First-principles data

[DFT-HSE06] orthorhombic Mn2GeO4 [Pbam, no. 55], (101) slab, top layer O, then O, from the bulk band edges: E_vac − E_CBM = 2.85 eV
[r²SCAN+U] triclinic Y2Co(SO4)2(TeO3)2 [P-1, no. 2], (010) slab, top layer O, then O and OTe, from the bulk band edges: E_vac − E_CBM = 3.29 eV
[r²SCAN+rVV10] monoclinic Cs3SmP2S8 [P21/c, no. 14], (100) slab, top layer Cs, then S, from the bulk band edges (remark: 4f levels left out): E_vac − E_CBM = 2.02 eV
[DFT-HSE06] monoclinic Ca5AgO6 [C2/m, no. 12], (131) slab, top layer Ca5AgO6, then Ca5AgO6, from the bulk band edges: E_vac − E_CBM = 2.92 eV